Computed values

According to optB88-vdW//r²SCAN+rVV10, the reaction [C6H5N]H* + MoO2(acac)2 → [C6H5N]MoO2(acac)* + Hacac (MoO2(acac)2 = bis(acetylacetonato)dioxomolybdenum) at a full inhibitor layer of aniline (bound by aniline → C6H6N* + ½ H2; 4.5 per nm²), less one molecule per cell, on pristine (100) surface of TiN (1.78 nm² cell) (remark: not checked against measurements; its electronic state is in doubt; the top may be a constrained point on the way into the layer) has a transition-state energy relative to the separated reactants of -0.56 eV. According to optB88-vdW//r²SCAN+rVV10, the reaction O-H* + SiHCl3 → O-SiHCl2* + HCl on a-SiO2 with a surface OH coverage of 4.1 per nm² (1.45 nm² cell) (remark: r2SCAN+rVV10 missed its lab check on barriers; a lower path may exist; one patch of a glass that a learned potential made; the reference surface relaxed to a lower form; the slab has a lower form) has a transition-state energy relative to the separated reactants of 0.17 eV. At the r²SCAN+rVV10 level, the reaction O-H* + Hf(NMe2)4 → O-Hf(NMe2)3* + HNMe2 (Hf(NMe2)4 = tetrakis(dimethylamido)hafnium) at a full inhibitor layer of phenylphosphonic acid (bound by PhPO3H2 + OH* → PC6H5O3* + H* + H2O; 3.3 per nm²), less one molecule per cell, on amorphous HfO2 with 6.7 OH per nm² (1.19 nm² cell) (remark: not checked against measurements; one patch of a glass that a learned potential made) shows a transition-state energy relative to the separated reactants of -0.53 eV, an energy barrier with respect to the adsorbed state of 0.51 eV, a transition-state energy difference between the inhibited and uninhibited surfaces (inhibited − uninhibited, each at its best site) of 1.53 eV, a reaction energy with the products still adsorbed, referenced to the separated reactants of -1.51 eV and a ΔE, separated reactants → separated products of -2.50 eV. According to rev-vdW-DF2//r²SCAN+rVV10, the reaction MoF6 → MoF4* + F* + F* at a full inhibitor layer of (dimethylamino)trimethylsilane (bound by SiMe3(NMe2) → SiC5H14N* + ½ H2; 2.0 per nm²), less one molecule per cell, on Mo(110) (clean surface) (1.54 nm² cell) (remark: not checked against measurements; from a constrained structure, not a true saddle) has a transition-state energy relative to the separated reactants of -4.16 eV. According to rev-vdW-DF2//r²SCAN+rVV10, the reaction Ru(EtCp)2 → C14H17Ru* + H* (by C-H scission; Ru(EtCp)2 = bis(ethylcyclopentadienyl)ruthenium) at a full inhibitor layer of imidazole (bound by imidazole → C3H3N2* + ½ H2; 4.4 per nm²) on Ru(0001) (clean surface) (1.57 nm² cell) (remark: not checked against measurements; the inhibitors move aside, over an unknown barrier; the top may be a constrained point on the way into the layer) has a transition-state energy relative to the separated reactants of 1.50 eV, an energy barrier with respect to the adsorbed state of 2.09 eV and a transition-state energy difference between the inhibited and uninhibited surfaces (inhibited − uninhibited, each at its best site) of 3.34 eV. At the rev-vdW-DF2//r²SCAN+rVV10 level, the reaction O-H* + Ru(EtCp)2 → O-Ru(EtCp)* + EtCpH (Ru(EtCp)2 = bis(ethylcyclopentadienyl)ruthenium) at a full inhibitor layer of pyridine (bound by pyridine → C5H4N* + H*; 2.0 per nm²), less one molecule per cell, on amorphous MoO3 surface bearing 4.1 OH groups per square nanometer, a model of the native oxide on Mo metal (1.46 nm² cell) (remark: not checked against measurements; a structure isn't fully relaxed; from a constrained structure, not a true saddle; one patch of a glass that a learned potential made) shows a transition-state energy relative to the separated reactants of 0.24 eV, an energy barrier with respect to the adsorbed state of 1.08 eV and a transition-state energy difference between the inhibited and uninhibited surfaces (inhibited − uninhibited, each at its best site) of 0.23 eV. According to RPBE//r²SCAN+rVV10, the reaction Ru(EtCp)2 → Ru(EtCp)* + EtCp* (Ru(EtCp)2 = bis(ethylcyclopentadienyl)ruthenium) on Cu(100) (clean surface) (1.01 nm² cell) (remark: r2SCAN+rVV10 missed its lab check on barriers) has a transition-state energy relative to the separated reactants of 3.25 eV. At the HSE06-D3(BJ)//r²SCAN+rVV10 level, the reaction N-H* + Hf(NMe2)4 → N-Hf(NMe2)3* + HNMe2 (Hf(NMe2)4 = tetrakis(dimethylamido)hafnium) at a full inhibitor layer of pinacolborane (bound by HBpin + H* → BC6H12O2* + H2; 1.7 per nm²), less one molecule per cell, on a-Si3N4 with 4.3 NH2/nm² and 4.3 NH/nm² (1.16 nm² cell) (remark: not checked against measurements; its edge-sharing tetrahedra may be unusually reactive; one patch of a glass that a learned potential made; the slab has a lower form) shows a transition-state energy relative to the separated reactants of -1.07 eV, a transition-state energy difference between the inhibited and uninhibited surfaces (inhibited − uninhibited, each at its best site) of -0.14 eV, a reaction energy with the products still adsorbed, referenced to the separated reactants of -1.26 eV and a ΔE, separated reactants → separated products of -0.80 eV. According to r²SCAN+rVV10, the reaction HfCp(NMe2)3 → C11H22HfN3* + H* (by C-H scission; HfCp(NMe2)3 = (cyclopentadienyl)tris(dimethylamido)hafnium) at a full inhibitor layer of 1-octanethiol (bound by OctSH → C8H17S* + ½ H2; 6.1 per nm²) on W(110) (clean surface) (1.48 nm² cell) (remark: not checked against measurements; from a constrained structure, not a true saddle; the inhibitors move aside, over an unknown barrier) has a transition-state energy relative to the separated reactants of 12.60 eV, an energy barrier with respect to the adsorbed state of 13.11 eV and a transition-state energy difference between the inhibited and uninhibited surfaces (inhibited − uninhibited, each at its best site) of 15.82 eV. According to rev-vdW-DF2//r²SCAN+rVV10, the reaction [C2H3O2]* + MoO2(acac)2 → acac* + [C2H3O2]MoO2(acac)* (MoO2(acac)2 = bis(acetylacetonato)dioxomolybdenum) at a full inhibitor layer of acetic acid (bound by AcOH + OH* → C2H3O2* + H2O; 5.4 per nm²), less one molecule per cell, on a-Al2O3 with a surface OH coverage of 7.2 per nm² (1.11 nm² cell) (remark: not checked against measurements; from a constrained structure, not a true saddle; one patch of a glass that a learned potential made; the reference layer relaxed to a lower form; the slab has a lower form) has a transition-state energy relative to the separated reactants of 1.48 eV and an energy barrier with respect to the adsorbed state of 2.36 eV. According to rev-vdW-DF2//r²SCAN+rVV10, the reaction N-H* + Ru(EtCp)2 → N-Ru(EtCp)* + EtCpH (Ru(EtCp)2 = bis(ethylcyclopentadienyl)ruthenium) at a full inhibitor layer of (dimethylamino)trimethylsilane (bound by SiMe3(NMe2) + H* → SiC3H9* + C2H7N; 2.5 per nm²) on amorphous Si2N2O with 1.7 NH2, 3.4 OH and 3.4 NH per nm² (1.18 nm² cell) (remark: not checked against measurements; a higher saddle may lie on the way; from a constrained structure, not a true saddle; its edge-sharing tetrahedra may be unusually reactive; one patch of a glass that a learned potential made; the slab has a lower form) has a transition-state energy relative to the separated reactants of 2.95 eV, an energy barrier with respect to the adsorbed state of 3.55 eV and a transition-state energy difference between the inhibited and uninhibited surfaces (inhibited − uninhibited, each at its best site) of 1.64 eV.